Computed values

| Compound | System | Theory | Remark | Result |
|---|---|---|---|---|
| amorphous Ga-Zn oxide (Ga:Zn = 5:1) | O atom (bonded to 3 Ga at 1.85 to 1.99 Å) (the lower in coupling of 2 such), defect-free, quenched sample 1 | HSE06 on r²SCAN geometries | such values missed their lab check; a learned potential made the glass | nuclear quadrupole coupling constant C_Q of ¹⁷O 5.74 MHz |
| amorphous Si3N4 with 4.3 NH2 and 4.3 NH per nm², carrying the product of Mo(PhEt)2 → Mo(PhEt)* + PhEt | H2 adsorbed, 1.16 nm² cell | transition-state theory on r²SCAN+rVV10 | not checked against measurements; one patch of a glass that a learned potential made; the precursor's own reaction is doubtful; the slab has a lower form | 350 °C rate constant for desorption as the intact molecule, as log10(k/s⁻¹) 13.1; 450 °C rate constant for desorption as the intact molecule, as log10(k/s⁻¹) 13.1 |
| low-density amorphous InGaZnO₄ (4.75 g/cm³) | Zn atom (bonded to 4 O; 3.63 Å from the defect) at an O vacancy holding one H (charge -1; as H on metal; the missing O was bonded to 2 In, 1 Ga and 1 Zn; nearest metals Zn at 2.1 Å, Ga at 2.2 Å, In at 2.6 Å, Ga at 3.2 Å and In at 3.2 Å) | r²SCAN | such values missed their lab check; a learned potential made the glass; it may ionize in a larger cell; metals trap two of the electrons, and in HSE06 such forms are almost never as stable as charge +1; includes a lasting rearrangement of the glass | nuclear quadrupole coupling constant C_Q of ⁶⁷Zn 39.5 MHz; η (EFG) 0.32 |
| Pca2_1 HfO₂ (110) slab in vacuum (8 cation layers) | P ∥ c, 1 NH₃(ads) per face, 36 Å² cell | one-shot HSE06 on r²SCAN+rVV10 orbitals and geometries | not checked against measurements; sensitive to the arrangement of H; the k-mesh can miss a band edge | ionization energy averaged over both surfaces 6.43 eV; electron affinity averaged over both surfaces 1.10 eV; calculated bandgap energy (counting any surface states) 5.33 eV |
| the gas-phase reaction SnH3(NEtMe) → SnH2(NEtMe) + H | - | r²SCAN-D4//PBE0-D3(BJ) | - | reaction enthalpy for bond cleavage at 298 K 275.7 kJ/mol |
| silicon-I | V_Si–Sn_Si, charge -1, spin 1/2, about C2h symmetry, nucleus: Sn with 6 Si at 2.81 to 2.84 Å, part of the defect, 2.84 Å from the atom with the most spin | PBEsol on HSE06 geometries | sensitive to the k-mesh; rough, as it's sensitive to the k-mesh; the isotropic part lacks core polarization | a_iso(¹¹⁹Sn) 125 MHz; anisotropic ¹¹⁹Sn hyperfine coupling constant b (A∥ = a + 2b) -4.72 MHz |
| gas-phase ligand-exchange reaction MoO₂F₂ + SiH₂Cl₂ → MoH(O)₂F + SiHCl₂F | - | ωB97M-V//ωB97X-D3(BJ) | - | Eckart tunnelling factor κ at 100 °C for the highest TS 1; Eckart tunnelling factor κ at 200 °C for the highest TS 1; Eckart tunnelling factor κ at 300 °C for the highest TS 1; Eckart tunnelling factor κ at 400 °C for the highest TS 1 |
| one Mo atom on free-standing monolayer 1H-WSe2 with two neighbouring empty Se columns | - | rev-vdW-DF2 on r²SCAN+rVV10 geometries | the same calculation in r2SCAN+rVV10 missed its lab check | E_sheet + E_free atom − E_sheet+atom at the most stable site 5.31 eV; transition-state energy for penetration relative to the free atom -4.14 eV; energy at the most stable site relative to an adatom on the pristine sheet -4.48 eV; energy relative to an adatom on the pristine sheet at the transition state for passing through -3.31 eV |
| clean Mo(110) | reaction [CH3S]* + Mo(CO)6 → [CH3S]Mo(CO)5* + CO at a full inhibitor layer of methanethiol (bound by MeSH → CH3S* + ½ H2; 7.8 per nm²), simulation cell cross-section 1.54 nm² | r²SCAN+rVV10 | not checked against measurements; a product has no bond to the surface, and might desorb | E(adsorbed products) − E(separated reactants) 0.90 eV; overall reaction energy, separated reactants to separated products 1.08 eV |
| (100) facet of LiF | reaction Li(PMe3)* + F* → Li vacancy + LiF(PMe3)(g) at a top Li atom (originally bonded to 5 F), 1.18 nm^2 surface supercell | HSE06-D3(BJ)//r²SCAN+rVV10 | not checked against measurements | energy cost of releasing the etch product from the surface into the gas phase 4.09 eV |
| Ga vacancy decorated with 3 H near the a-HfO₂/a-InGa₃Zn₂O₈ heterointerface | 3.0 Å from interface 1 on the amorphous InGa₃Zn₂O₈ side | HISS | one site in one model; the defect moves or rebonds away from this site; includes a wider rearrangement of the stack; an unsure charge correction; not checked against measurements | Eb relative to 3 free H atoms (positive if bound), at fixed charge q = +2 13.11 eV |
| the gas-phase reaction SbMe → Sb + Me | - | PBE0-D3(BJ) | - | interatomic distance from antimony to the carbon atom of the leaving ligand in the reactant 2.163 angstrom; total bond order to the leaving ligand (Wiberg-Mayer analysis) 1.00; compliance-based force constant of the bond that breaks 200 N/m; Q_Bader(L), L = leaving ligand, reactant geometry -0.33 e; bond snapping energy (electronic, unrelaxed fragments) 249 kJ/mol |
| gas-phase dissociative ionization e⁻ + Mg(NH2)(OtBu) → Mg(OtBu)⁺ (rearranged) + NH2 + 2 e⁻ | - | r²SCAN-D4//ωB97X-D3(BJ) | not checked against measurements | thermodynamic threshold energy at 0 K 10.38 eV |
| polar o-HfO₂ with 6.25% of the cations replaced by Ce | 0% biaxial strain relative to the polar phase's (001) plane, lowest-energy orientation for this phase, one Hf₃₀Ce₂O₆₄ SQS cell | r²SCAN+rVV10 | - | average AIM (Bader) charge of Ce 2.41 e; average AIM (Bader) charge of Hf 2.73 e; average AIM (Bader) charge of O -1.36 e |
| aluminum (110) surface, bare before adsorption, with 1.1 × 10¹⁴ Br atoms/cm² adsorbed | 0.90 nm^2 surface supercell | rev-vdW-DF2//r²SCAN+rVV10 | r2SCAN+rVV10 missed its lab check on level shifts | vacuum level relative to the Fermi level 4.75 eV; ΔΦ relative to the unmodified surface 0.49 eV |
| gaseous ZrCpH | name: (cyclopentadienyl)hydridozirconium | binary-encounter-Bethe (BEB) theory on Hartree-Fock orbitals with an ωB97M-V threshold | not checked against measurements; Hartree-Fock's electronic state may differ from DFT's | Maxwellian electron-impact ionization rate coefficient at Te = 2 eV 1.9e-15 m³/s; Maxwellian electron-impact ionization rate coefficient at Te = 3 eV 8.9e-15 m³/s; Maxwellian electron-impact ionization rate coefficient at Te = 5 eV 3.8e-14 m³/s; Maxwellian electron-impact ionization rate coefficient at Te = 10 eV 1.5e-13 m³/s |